Within AM05, HfZrRe4 (P63mc) (remark: doubtful: it includes the strain energy of another functional's geometry) is found to have a ΔE_mix vs. P63/mmc HfRe2 and P63/mmc ZrRe2 of 0.030 meV per atom. Within SOGGA, Sn replacing Bi (site 1 of 2) in Sc4AsSbBi2 (P2/m) (1-in-8 replacement) is found to have a DOS within ~0.4 eV of E_F of 0.307 states/eV per atom. Within vdW-DF, RbCaH3 (Pm-3m) is found to have a bulk modulus of 23 GPa. The (010) surface of GaAlAsSb (Cm) (5.3 Å film) was studied in r²SCAN+D3(BJ), where its surface energy γ equals 0.38 J/m^2. Na replacing In (6-fold site) in In3S4 (I41/amd) (1-in-12 replacement) was studied in DFT (PBEsol), where its ΔE_sub equals -1.85 eV. Within r²SCAN+rVV10, a neutral Ti vacancy in TiFe2Al (P4/mmm) (32-atom simulation cell, with respect to the elemental phases) (remark: doubtful: it includes the strain energy of another functional's geometry) is found to have an E_form of 2.88 eV. Within optPBE-vdW, S replacing P (5-fold site) in Ca2Ni4ZnP3 (C222) (1-in-9 replacement) is found to have a DOS within ~0.4 eV of E_F of 0.539 states/eV per atom. Within optB86b-vdW, the (11-20) face of NbCu2 (P6/mmm) (thickness t = 4.2 Å) is found to have a WF of 4.81 eV.